First-principles data

| Formula | Method | Remark | Rh-C distance in the transition state (breaking bond) [Å] | C-O distance in the transition state (forming bond) [Å] | Magnitude of the transition state's imaginary frequency (rigid slab) [cm-1] | Net Bader charge on the adsorbate in the transition state [e] | Zero-point correction to the forward barrier [eV] |
|---|---|---|---|---|---|---|---|
| the reaction Rh(CH2CHCH2)(CO)2* + O* → Rh(CO)2* + CH2CH(CH2)O* on Rh(211) | rev-vdW-DF2 | a lower path, on which other bonds change too, may exist | 3.04 | 1.85 | 345 | -1.04 | -0.05 |